Simulation summary

crystal; system; functional; remark; result
amorphous HfO₂ surface with 6.7 F atoms per nm²; reaction F* + HfCl4 → Cl* + HfFCl3, 1.19 nm² cell; ωB97M-V//r²SCAN+rVV10; "not checked against measurements; one patch of a glass that a learned potential made; the slab has a lower form"; "E(adsorbed products) − E(separated reactants) -1.87 eV; net reaction energy with reactants and products at infinite separation 0.03 eV; energy of desorption of the volatile product 1.90 eV"
clean TiN(100) surface; (cyclopentadienyl)tris(dimethylamido)zirconium adsorbed, 1.16 nm² cell; r²SCAN+rVV10; crowded by its periodic images; "Δμ_z of the cell on adsorption, with z along the outward normal and positive meaning positive end outward 0.17 e Å; work function change ΔΦ on adsorption -0.29 eV; zero-point energy correction to the adsorption energy 0.13 eV; harmonic-limit adsorption entropy at 250 °C, 1 bar -296 J/(mol K)"